We ran PET-OMat-S (machine-learned potential) on Sc4Cu3Pd (space group Cmmm) and found that its volume is 17 Å³ per atom.